| Formula | Space group | System | Theory | Remark | Electronic contribution to the thermal conductivity of the paramagnetic phase at 600 K (DMFT) [W/mK] |
|---|---|---|---|---|---|
| RuAs2O6 | P42/mnm | double counting: fixed, bands: r2scan, kelvin: 600 | r2SCAN+DMFT at 600 K with a fixed double counting | with mostly assumed scattering | 12.1 |
| Nd2CoOs3 | R-3m | - | r2SCAN+DMFT at 600 K with a fixed double counting | with mostly assumed scattering | 29.0 |
| MnRu3 | P63/mmc | - | r2SCAN+DMFT at 600 K with a fixed double counting | with mostly assumed scattering | 81.6 |
| Sr5Ti5O13 | P4/m | double counting: following, bands: r2scan, kelvin: 600 | r2SCAN+DMFT at 600 K | with mostly assumed scattering | 3.4 |
| Co5Os3 | Cmmm | - | r2SCAN+DMFT at 600 K with a fixed double counting | with mostly assumed scattering | 55.6 |